Computed values

## trigonal CsKLi₂Te₂ (P3̄m1)
PBEsol+D3(BJ) results
formation enthalpy: -1.05 eV atom⁻¹

## rhombohedral Sc₂BiAsO₆ (R3m)
HSE06 results
remark: doubtful: it includes the strain energy of another functional's geometry
formation enthalpy: -2.42 eV atom⁻¹

## rock-salt MgSe (Fm3̄m)
RPA@r2SCAN results
formation enthalpy: -1.52 eV atom⁻¹
measured: formation enthalpy -272.3 kJ/mol, or -1.411 eV/atom (rocksalt, 298 K)

## monoclinic Cs₂Rb₂Au₂AsP (Pm)
LDA results
formation enthalpy: -0.54 eV atom⁻¹

## tetragonal TaPt (P4/mmm)
PBEsol+SOC results
formation enthalpy: -0.64 eV atom⁻¹

## trigonal Re₂S₂SeTe (P3m1)
LDA+SOC results
remark: doubtful: it includes the strain energy of another functional's geometry
formation enthalpy: -0.13 eV atom⁻¹

## MnPt (Pmma)
r2SCAN results
formation enthalpy: -0.66 eV atom⁻¹

## orthorhombic RuNiAl₂ (Cmmm)
vdW-DF2 results
remark: doubtful: it includes the strain energy of another functional's geometry
formation enthalpy: -0.66 eV atom⁻¹

## tetragonal HfNi₄ (I4/m)
r2SCAN results
formation enthalpy: -0.26 eV atom⁻¹

## trigonal Cu₂ZrP₂ (P3̄m1)
HSE06 results
formation enthalpy: -0.78 eV atom⁻¹

## Cs2KMoBr3F3 (Fmm2)
PBEsol results
formation enthalpy: -1.98 eV atom⁻¹

## Cs2KCdF6 (C2/m)
r2SCAN results
remark: doubtful
formation enthalpy: -2.55 eV atom⁻¹

## hexagonal YPtSn (P6₃mc)
PBEsol results
formation enthalpy: -1.06 eV atom⁻¹

## HfMoGe2 (R-3m)
r2SCAN results
formation enthalpy: -0.10 eV atom⁻¹

## orthorhombic TaMo₅ (Cmmm)
LDA results
remark: doubtful: it includes the strain energy of another functional's geometry
formation enthalpy: -0.07 eV atom⁻¹

## tetragonal V₂Pb (I4/mmm)
HSE06 results
formation enthalpy: 0.19 eV atom⁻¹